DFT results

hybrid DFT (HSE06) run on YCuSi (P63/mmc), Ge substituting for Si (GeSi), substituted fraction x = 1/8 finished: N(E) within ~0.4 eV of EF = 0.258 states/eV per atom
rev-vdW-DF2 run on Cu2HfS3 (P21/m) finished: calculated VBM–CBM gap = 0.55 eV